Calculated properties

[optB88-vdW//rev-vdW-DF2] *SiBr3Cl → *SiBr3 + *Cl on C54-TiSi2(111) (Si-terminated) (remark: not checked against measurements): reaction energy (each species adsorbed separately) = -0.79 eV
[rev-vdW-DF2//r²SCAN+rVV10] otherwise bare Si(001)-2×1 with one C atom in the nearest like top site that isn't bonded to the site, reaction SiH2* → SiH* + H* (decomposition of an adsorbed fragment; the group's H moves to a surface Si atom that is bonded to its site) bridging neighbouring atoms of two dimers in one row (Si and Si), slab model with a 2.36 nm² lateral cell (remark: r2SCAN+rVV10 missed its lab check on barriers; a state with two lone dangling bonds may have a lower, spin-polarized form): activation barrier = 0.68 eV, reverse barrier = 0.81 eV
[r²SCAN+rVV10] wurtzite GaN with Sr on 4.17% of the cation sites and Sn on 4.17% of the cation sites, stress-free, one quasi-random Ga44Sr2Sn2N48 cell, single domain: clamped-ion piezoelectric constant e33 = -0.84 C/m², internal-strain part of the piezoelectric constant e33 = 1.68 C/m², clamped-ion elastic constant C33 = 430 GPa
[rev-vdW-DF2//r²SCAN+rVV10] clean Ge(001)-2×1, reaction AsH3(g) → AsH2* + H* (dissociative adsorption) at neighbouring atoms of two dimers in one row (bare Ge and bare Ge), 2.56 nm² cell (remark: not checked against measurements): adsorption energy before reaction (negative if bound) = -0.62 eV, reaction energy (from the separated reactants to the product) = -1.20 eV
[r²SCAN] Ca/Nb co-substituted Pca2₁ ZrO2 (Ca on 3.12% of cation sites, Nb on 6.25% of cation sites), mechanically free, single Zr29Nb2CaO64 SQS, monodomain, long axis as 1, polarization as 3, sign of P taken from the fluorite reference (remark: not checked against measurements): piezoelectric constant e33 = -1.49 C/m², piezoelectric constant e31 = -2.20 C/m², piezoelectric constant e32 = -1.97 C/m², piezoelectric constant e15 = -0.32 C/m², piezoelectric constant e24 = 0.80 C/m²
[HSE] β-trisilicon tetranitride in #176, Ge_N, N site with 3 Si ligands, mean bond length 1.73 Å, net spin moment 0 μB when the charge is +1 and 1 μB when it is 0 (remark: one charge is never the lowest (negative U); such energies were too low in their lab check): vertical emission energy if radiative (electron capture at charge +1) = 0.94 eV, vertical photoionization energy (electron release from charge 0) = 3.33 eV, vertical emission energy if radiative (hole capture at charge 0) = 2.43 eV, vertical photoionization energy (hole release from charge +1) = 4.83 eV
[r²SCAN] Si substituting for Co at the coincidence interface of B20 CoSi(001) with N-terminated TiN(111), most stable site, one antisite atom per 1.15 nm², matched at 6:15 surface cells, rotated by 0°, TiN strained by 1.5% and -2.4% (remark: an idealized interface, with no sites tried inside the TiN; may not be fully relaxed; the host has moments that may be an artifact; the interface was relaxed in a higher electronic state): shortest Si-N distance from the antisite atom = 1.75 Å, shortest Si-Si distance from the antisite atom = 2.36 Å, Bader charge of the Si antisite atom = 0.89 e, Hirshfeld magnetic moment of the Si antisite atom = 0.01 μB, Voronoi volume of the Si antisite atom = 11.2 Å³
[ωB97M-V//r²SCAN+rVV10] amorphous HfO2 with 6.7 OH per nm², reaction O-H* + Hf(MeCp)2Me(OMe) → O-Hf(MeCp)2Me* + MeOH (Hf(MeCp)2Me(OMe) = methoxo(methyl)bis(methylcyclopentadienyl)hafnium) at a full inhibitor layer of butylphosphonic acid (bound by BuPO3H2 + OH* → PC4H10O3* + H2O; 3.3 per nm²), 1.19 nm² cell (remark: not checked against measurements; a spectator ligand has slipped on or left its metal; one patch of a glass that a learned potential made): reaction energy (from the separated reactants to the adsorbed products) = 2.10 eV, reaction energy (from the separated reactants to the separated products) = 1.73 eV
[harmonic transition-state theory on optB88-vdW//rev-vdW-DF2] surface reaction SiF2I* → SiFI* + F* on the Si-terminated MnP-type RhSi(011) surface (axes b < a < c) (remark: the same calculation in rev-vdW-DF2 missed its lab check on barriers): log10 of the forward rate constant in s⁻¹ (200 °C) = 9.5, log10 of the forward rate constant in s⁻¹ (300 °C) = 10.0, log10 of the forward rate constant in s⁻¹ (400 °C) = 10.4, log10 of the backward rate constant in s⁻¹ (300 °C, per site at unit coverages) = 6.8
[CCSD(T)//ωB97X-D3(BJ)] gas-phase dissociative ionization e⁻ + GaMe2(NSi2H6) → GaMe2 + NSi2H6⁺ (rearranged) + 2 e⁻ (remark: not checked against measurements): thermochemical threshold energy at 0 K = 10.22 eV
[PBE0-D3(BJ)/SMD//B3LYP-D4 with 12 explicit outer waters] acid dissociation [InF3(H2O)3] ⇌ [InF3(OH)(H2O)2]⁻ + H⁺ in water (remark: the same calculation in ωB97M-V/SMD missed its lab check; the method's mean absolute error on like measurements is 2.2 log units): pKa at 25 °C = 7.8
[scalar-relativistic LDA] isolated system of one neutral tin atom and one neutral mercury atom, lowest state found, referenced to the free atoms (remark: not checked against measurements): interaction energy (0.9 Å apart) = 520.7 eV, interaction energy (1 Å apart) = 331.5 eV, interaction energy (1.1 Å apart) = 215.3 eV, interaction energy (1.2 Å apart) = 140.6 eV, interaction energy (1.3 Å apart) = 90.92 eV, interaction energy (1.4 Å apart) = 58.52 eV
[TASK on r²SCAN geometries] ZnO (P63mc) with Sc on 2.78% of the Zn sites (1.2×10²¹ cm⁻³), periodic array of neutral dopants, at the undoped r2SCAN lattice, no spin-orbit coupling (remark: not checked against measurements): Fermi level above the conduction band edge = 1.116 eV
[ωB97M-V/SMD//B3LYP-D4 with 12 explicit outer waters] ligand exchange [Cu(H2O)6]²⁺ + SO3²⁻ ⇄ [Cu(SO3)(H2O)3]⁰ + 3 H2O in aqueous medium, ligand, in any protonation state: sulfite (remark: this method missed its lab check; the method's mean absolute error on like measurements is 1.8 log units): log10 of the binding constant at 25 °C = 6.7, standard Gibbs energy of reaction at 25 °C = -38.0 kJ/mol
[transition-state theory on rev-vdW-DF2//r²SCAN+rVV10] wurtzite-type CoO(0001) surface with a bridging OH coverage of 5.7 nm⁻² (model of the native oxide of Co), reaction [C4H9S]* + MoCl5 → Cl* + [C4H9S]MoCl4 at a full inhibitor layer of butanethiol (bound by BuSH + OH* → C4H9S* + H2O; 5.7 per nm²), less one molecule per cell,, lateral cell area 1.40 nm², under 10 Pa of gas (remark: not checked against measurements; from a constrained structure, not a true saddle; in the adsorbed product the ligand only bridges to the surface; its electronic state is in doubt; other bonds change too; the top may be a constrained point on the way into the layer; this method nearly closes the oxide's gap; with estimated vibrations): log10 of the reverse rate constant in s⁻¹ (400 °C) = 2.0
[HSE06-D3(BJ)//r²SCAN+rVV10] amorphous Si2N2O (1.7 NH2/nm², 3.4 OH/nm², 3.4 NH/nm²), (tert-butyl)phosphine adsorbed, 1.18 nm² of surface per supercell (remark: not checked against measurements; one patch of a glass that a learned potential made; the slab has a lower form): molecular adsorption energy (negative if bound) = -0.63 eV
[PBE0-D3(BJ)//ωB97X-D3(BJ)] fragmentation of an isolated CoF2(NH2) molecule into CoF2⁻ and NH2 upon electron attachment (remark: not checked against measurements): thermochemical threshold energy at 0 K = -0.18 eV
[r²SCAN] cubic NiAl (nickel monoaluminide) in #221, freestanding [111]-oriented nanowire, 0.42 nm in diameter,, 6-atom Al3Ni3 repeat unit (remark: not checked against measurements): excess energy over the bulk crystal (0 K) = 1.587 eV/atom, excess energy per nominal surface area (0 K) = 2.31 J/m²
[HSE06-D3(BJ)//r²SCAN+rVV10] amorphous SiO2 film surface with an areal OH density of 4.1/nm², (dimethylamino)dimethyl(3,3,3-trifluoropropyl)silane adsorbed, 1.45 nm² of surface per supercell (remark: not checked against measurements; one patch of a glass that a learned potential made; the slab has a lower form): molecular adsorption energy (negative if bound) = -1.23 eV
[HSE] Cl on O's site in amorphous In-Ga-Zn oxide (In:Ga:Zn = 3:1:1), at an O site originally bonded to Zn at 2.07 Å, In at 2.12 Å, In at 2.16 Å, In at 2.22 Å (remark: a learned potential made the glass; not checked against measurements; one site in one model; the ion has left its site, so it's more like an interstitial near a neutral vacancy): transition level below conduction band (+1/-1) = -1.02 eV
[scalar-relativistic r²SCAN] an isolated pair of neutral Fe and Ru atoms, lowest electronic state found: energy of the next electron configuration found above the lowest (0.25 Å apart) = 0.47 eV, energy of the next electron configuration found above the lowest (0.35 Å apart) = 0.43 eV, energy of the next electron configuration found above the lowest (0.4 Å apart) = 0.36 eV, energy of the next electron configuration found above the lowest (0.45 Å apart) = 0.05 eV, energy of the next electron configuration found above the lowest (0.5 Å apart) = 0.05 eV, energy of the next electron configuration found above the lowest (0.6 Å apart) = 0.01 eV
[harmonic transition-state theory on rev-vdW-DF2] elementary step CHCHCC* → C2H2* + C2* on IrAl(110) with mixed Al/Ir termination (remark: this method missed its lab check on barriers): log10 of the forward rate constant in s⁻¹ (200 °C) = -1.0, log10 of the forward rate constant in s⁻¹ (300 °C) = 1.4, log10 of the forward rate constant in s⁻¹ (400 °C) = 3.1, log10 of the backward rate constant in s⁻¹ (300 °C, per site at unit coverages) = -0.2
[r²SCAN + dilute-defect thermodynamics] Re2Al in I4/mmm, 0.2 at.% excess Re (remark: this method missed its lab check on diffusion in compounds; the path's top is no true saddle, so the barrier is a little low): effective activation energy at 300 °C of diffusion by the Re vacancy, formation plus migration (along c) = 6.95 eV
[r²SCAN+rVV10] 1,2,4-triazole adsorbed on Mo(110), with half a layer of O in threefold hollows (2×1), molecular adsorbate, areal density 0.89 nm⁻² (remark: not checked against measurements): adsorption energy (negative if bound) = -1.38 eV
[DD-r²SCAN] alpha-aluminium oxide, Y_Al, μ_tot(q = +1) = 1 μB, μ_tot(q = 0) = 0 μB (remark: such values missed their lab check): vertical emission energy if radiative (electron capture at charge +1) = 6.81 eV, vertical photoionization energy (hole release from charge +1) = 3.34 eV
[scalar-relativistic r²SCAN] an isolated pair of neutral La and Au atoms, lowest electronic state found: energy of the next electron configuration found above the lowest (0.4 Å apart) = 0.02 eV, energy of the next electron configuration found above the lowest (0.6 Å apart) = 0.40 eV, energy of the next electron configuration found above the lowest (0.7 Å apart) = 0.36 eV, energy of the next electron configuration found above the lowest (0.8 Å apart) = 0.12 eV, energy of the next electron configuration found above the lowest (0.9 Å apart) = 0.02 eV, energy of the next electron configuration found above the lowest (1 Å apart) = 0.27 eV
[LAK on r²SCAN geometries] amorphous In-Ga-Zn oxide (In:Ga:Zn = 1:3:2), O atom (bonded to 1 In, 1 Ga and 2 Zn; 3.04 Å from the defect) at an O vacancy holding one H (charge -1; as H on metal; the missing O was bonded to 1 Ga and 3 Zn; nearest metals Ga at 1.6 Å, Zn at 1.6 Å, Ga at 2.0 Å, Ga at 3.2 Å and Ga at 3.3 Å) (remark: such values missed their lab check; a learned potential made the glass; it may ionize in a larger cell; metals trap two of the electrons, and in HSE06 such forms are almost never as stable as charge +1): quadrupole coupling C_Q of ¹⁷O = -2.70 MHz
[r²SCAN + T-matrix and Boltzmann transport] zincblende boron nitride, As_i, defect charge -1, carrier-phonon scattering not included (remark: this method missed its lab check on dopants that give free carriers; the defect's scattering is probably a little low; rough, as it's largely extrapolated to long waves): lattice thermal conductivity at 300 K (1e21 defects/cm³) = 79.9 W/(m K)
[RPBE] 5-atom W cluster on TiN(111), with a full layer of O in the places of the next N, and H on one O in three, most stable cluster geometry obtained, surface reaction not included (remark: the same calculation in r2SCAN+rVV10 missed its lab check; rests on an intact structure that is metastable against reacting with the surface; an idealized termination): energy per atom relative to the bulk metal = 3.16 eV, binding energy per atom against free atoms (positive if bound) = 4.49 eV, energy to split into adsorbed clusters of 3 and 2 atoms = 5.60 eV
[r²SCAN + Boltzmann transport with a constant mean free path] monoclinic Ni3Sn4 in #12, r²SCAN geometry, b < c < a setting (remark: this method missed its lab check; so anisotropic that a polycrystal's value can lie far from the mean): ordinary weak-field Hall coefficient at 295 K (negative if electron-like) (averaged over directions) = 3.40 ×10⁻¹⁰ m³/C
[RPBE ΔSCF on r²SCAN+rVV10 geometries] gaseous dichlorobis(cyclopentadienyl)titanium (TiCp2Cl2), Ti atom (bonded to 2 Cl and 10 C), free gas-phase molecule (remark: less sure for a transition metal in a compound): core-level Ti 2p3/2 binding-energy shift (relative to Ti bonded to 4 Cl in gaseous TiCl4) = -2.41 eV
[HSE06 ΔSCF on r²SCAN geometries] amorphous In-Ga-Zn oxide (In:Ga:Zn = 10:1:1), O atom (neighbours In at 2.11 Å (which has 6 O), In at 2.12 Å (4 O), In at 2.20 Å (5 O), In at 2.20 Å (6 O); 2.68 Å from the defect) at an O vacancy holding one H (charge +1; as H on metal; the missing O was bonded to 4 In; nearest metals In at 2.2 Å, In at 2.2 Å, In at 2.3 Å, In at 2.3 Å and In at 3.4 Å) (remark: not checked against measurements; a learned potential made the glass; without the cell's charged background, about 0.2 eV higher per unit of positive charge): core-level O 1s binding-energy shift (relative to its element's mean in the defect-free film) = 0.21 eV